DFT results

A Zr atom (in C4H13N2OZr; bonded to 2 N and O, and to 3 O of the surface) of the adsorbed product of the step O-Zr(NMe2)3* + H2O → O-Zr(NMe2)2(OH)* + HNMe2 (earlier: Zr(NMe2)4 binds at O-H and loses NMe2 as HNMe2) on hydroxylated (0001) slab of hexagonal La₂O₃ (OH coverage: 10.0 nm⁻²) (adsorbate coverage of 0.83 per nm²) was studied in r2SCAN+rVV10 (remark: one of several forms of this termination; the surface is metastable, as it has a lower form; the product may have lower forms), where its shortest Zr–N bond length equals 2.10 Å, its largest bonded Zr–N distance equals 2.19 Å, its bond length d(Zr-O) equals 2.11 Å, its shortest Zr–O_surf bond distance equals 1.99 Å, its longest Zr–O bond length to the surface equals 2.39 Å and its perpendicular height above the outermost heavy atom of the adsorbate-free substrate equals 1.2 Å.
A Zr atom (in C9H17N2O3Zr; bonded to 2 N and 5 C, and to 2 O of the surface) of the adsorbed product of the step O-Zr(C5H5)(NMe2)2* + O3 → O-Zr(C5H5)(NMe2)(NMeCH2-OOOH)* (earlier: ZrCp(NMe2)3 binds at O-H and loses NMe2 as HNMe2) on hydroxylated monoclinic ZrO₂(1̄11) surface (4.5 bridging OH/nm²) (adsorbate coverage of 0.75 per nm²) was studied in r2SCAN+rVV10 (remark: the product may have lower forms), where its shortest Zr–N bond length equals 2.25 Å, its largest bonded Zr–N distance equals 2.34 Å, its shortest Zr–C bond length equals 2.57 Å, its largest bonded Zr–C distance equals 2.63 Å, its shortest Zr–O_surf bond distance equals 1.93 Å and its longest Zr–O bond length to the surface equals 2.17 Å.